Simulation summary

Compound & Space group & System & Theory & Remark & Result \\
\hline
cubic Ni3 Si1 & Pm-3m & Y solute, rich limits set by the pure elements or spontaneous vacancies, ignoring other compounds & PBEsol on r2SCAN geometries & the same calculation in r2SCAN missed its lab check & equilibrium activation energy for diffusion by the Ni vacancy mechanism, relative to its most stable site (Ni-rich limit) 4.47 eV; equilibrium E$_a$ for Ni-vacancy-assisted diffusion from the ground-state site, Si-rich 1.59 eV \\
orthorhombic Ni2 Si1 & Pnma & Cr solute, rich limits set by the pure elements or spontaneous vacancies, ignoring other compounds & DFT (r2SCAN) & this method missed its lab check & equilibrium activation energy for diffusion by the Ni vacancy mechanism, relative to its most stable site (Ni-rich limit) 3.07 eV; equilibrium E$_a$ for Ni-vacancy-assisted diffusion from the ground-state site, Si-rich 1.83 eV \\
cubic Al1 Ni1 & Pm-3m & V solute, rich limits set by the pure elements or spontaneous vacancies, ignoring other compounds & PBEsol on r2SCAN geometries & the same calculation in r2SCAN missed its lab check; this route is in doubt & equilibrium activation energy for diffusion by the Ni vacancy mechanism, relative to its most stable site (Ni-rich limit) 5.65 eV; equilibrium E$_a$ for Ni-vacancy-assisted diffusion from the ground-state site, Al-rich 2.62 eV \\